According to DFT (LDA), strontium arsenide [#164] (remark: doubtful) has a low-frequency dielectric constant of 17.7.
According to DFT-HSE06, indium phosphide (-2.25% equibiaxial strain in (110), other strain components zero) has a calculated minimum direct band gap of 1.593 eV. Experimentally, unstrained InP (sphalerite, F-43m) has a band gap of 1.35 eV (at Γ).